DFT results

crystal; symmetry; case; theory; result
Cs2IrBr4Cl2; I4/mmm, tetragonal; -; HSE06; calculated band gap 1.05 eV
MgInSn2; Cmcm, orthorhombic; recoil-free γ-ray resonance absorption by tin-119; r²SCAN; "isomer shift against CaSnO3 or SnO2 (Sn) 2.60 mm/s; quadrupole splitting (Sn) -0.75 mm/s; field gradient Vzz (Sn) 8.70 ×10²¹ V/m²; field gradient's asymmetry (Sn) 0.48"